* the gas-phase reaction TiBr4 + H2S → TiBr3(SH) + HBr: ωB97M(2)//PBE0-D3(BJ) (remark: not checked against measurements) ΔH_rxn at 298 K 58.8 kJ mol⁻¹
* the gas-phase reaction YMe3 + H2O → YMe2(OH) + CH4: PBE0-D3(BJ) (remark: not checked against measurements) ΔH_rxn at 298 K -192.8 kJ mol⁻¹, entropy of reaction, ΔS_rxn (T = 298 K, P = 1 bar) -1 J/(mol K)
* gas-phase reaction P(OiPr)3 + NH3 → P(NH2)(OiPr)2 + iPrOH: r2SCAN-D4//PBE0-D3(BJ) (remark: not checked against measurements) ΔH_rxn at 298 K 43.5 kJ mol⁻¹
* the gas-phase ligand exchange Nb(CH3O)5 + Al(CH3)3 → Nb(CH3O)4(CH3) + Al(CH3O)(CH3)2: PW6B95-D3(BJ)//ωB97X-D3(BJ) (remark: not checked against measurements) ΔrH(298 K) -7.9 kJ mol⁻¹
* the gas-phase reaction Se(OiPr)2 → SeH(OiPr) + Me2CO: ωB97M-V//PBE0-D3(BJ) (remark: not checked against measurements) ΔH_rxn at 298 K 5.9 kJ mol⁻¹, ΔGr at 298 K and 1 bar -53 kJ mol⁻¹, ΔGr at 500 K and 1 bar -95 kJ mol⁻¹, ΔGr at 700 K and 1 bar -136 kJ mol⁻¹
* the gas-phase oxidative addition Ru(CO)3 + SiH2Cl2 → RuH(SiHCl2)(CO)3: PW6B95-D3(BJ)//ωB97X-D3(BJ) (remark: the same calculation in ωB97M-V missed its lab check on transition metals' reaction enthalpies) ΔrH(298 K) -177.9 kJ mol⁻¹
* the gas-phase reaction Zr(NEt2)(OMe)3 → Zr(NHEt)(OMe)3 + C2H4: r2SCAN-D4//PBE0-D3(BJ) (remark: not checked against measurements) ΔH_rxn at 298 K 84.4 kJ mol⁻¹
* gas-phase reaction WO2HCl → WO2 + HCl: CCSD(T)//PBE0-D3(BJ) (remark: not checked against measurements) ΔH_rxn at 298 K 352.7 kJ mol⁻¹